DFT results

crystal & case & method & surface-normal KE of F (t = 6.8 fs) [eV] & surface-normal KE of F (t = 14.87 fs) [eV] & surface-normal KE of F (t = 23.87 fs) [eV] & surface-normal KE of F (t = 34.37 fs) [eV] & surface-normal KE of F (t = 49.37 fs) [eV] & surface-normal KE of F (t = 64.37 fs) [eV] \\
\hline
Si(100)-2×1 passivated with one OH/H pair per dimer, OH aligned along one side of the row, after OH-to-F exchange at 0.8 nm⁻² & recoil ejection of F from the surface, kick along the outward normal to the F atom, which has 1 F-Si bond to the surface and lies 0.59 Å below the highest atom, 1.18 nm² cell at 0 K, one trajectory after a recoil of 6.737 eV & r2SCAN molecular dynamics & 5.21 & 3.44 & 2.27 & 1.57 & 1.13 & 0.96 \\